We ran r²SCAN on R-Nb2O5 [C2/m] and found that its electronic permittivity is 4.71, its lowest optical vibration is 125 cm⁻¹, its highest vibration at Γ, with the longitudinal shift is 988 cm⁻¹ and its polar coupling factor 1/ε∞ − 1/ε0 is 0.166.
When BiAlB2S6 [P1] is calculated with r2SCAN+rVV10, the density is 3.13 g/cm³, the energy above competing phases is 82 meV/atom and the cohesive energy is 4.32 eV/atom.
We ran Boltzmann equation in PET-MAD, on a structure that the potential relaxed and DFT didn't on layered hexagonal MgMoN2 (temperature: 300) and found that its mean lattice thermal conductivity at 300 K by the Boltzmann equation in a learned potential is 45.54 W/(m K), its lattice thermal conductivity in its best direction at 300 K by the Boltzmann equation in a learned potential is 56.02 W/(m K), its lattice thermal conductivity in its worst direction at 300 K by the Boltzmann equation in a learned potential is 24.6 W/(m K), its ratio of the best direction's lattice thermal conductivity to the worst's at 300 K by the Boltzmann equation in a learned potential is 2.28, its mean lattice thermal conductivity with one isotope of each element at 300 K by the Boltzmann equation in a learned potential is 56.36 W/(m K) and its mean width of the phonons, as a share of their frequency, at 300 K by the Boltzmann equation in a learned potential is 0.4 %.
We ran r²SCAN on delafossite CuAlO2 [R-3m] and found that its mean electron mass is 0.73 m_e.
We ran r2SCAN+rVV10 on CsGeI2Br [Cm] and found that its volume is 39.6 Å³/atom.
We ran r²SCAN on YbAg5 [P6_3mc] and found that its density is 10.05 g/cm³, its energy above competing phases is 11 meV/atom, its cohesive energy is 2.89 eV/atom and its states at Fermi level is 0.53 per eV per atom.
We ran GGA-PBEsol on Ti3N2 [Immm] and found that its volume is 11.1 Å³/atom.
We ran r2SCAN+rVV10 on Zr5Ti9S28 [P2/m] (remark: without LO-TO splitting) and found that its top optical phonon is 374 cm-1.